According to r2SCAN, Cl_{C} in 4H-SiC (space group P63mc, #186) (4H polytype, hexagonal (h) C site, charge -1) has an off-center displacement of Cl of 0.01 Å.